* Al6Ni2Co (#164), on the lattice of CoNi2Si6: TPSS calculated band gap 0.0 eV